## Si(100)-(2×1) with H-Si-Si-H dimers versus OH-terminated amorphous SiO$_2$ (4.1 groups/nm²), initial uptake of tricarbonyl(trimethylenemethane)ruthenium with no inhibitor, under 10 Pa of precursor
transition-state theory on ωB97M-V//r²SCAN+rVV10 (no better than guessing on published processes) results
remark: r2SCAN+rVV10 missed its lab check on sticking probabilities; first steps on ideal surfaces, not a film's selectivity; one patch of a glass that a learned potential made; the reference surface relaxed to a lower form; the slab has a lower form; this approach missed its lab check on selectivity; uptake on H-terminated Si is rough
log10(uptake rate on H-terminated Si / uptake rate on SiO$_2$) at 150 °C: -10.5
log10(uptake rate on H-terminated Si / uptake rate on SiO$_2$) at 250 °C: -7.1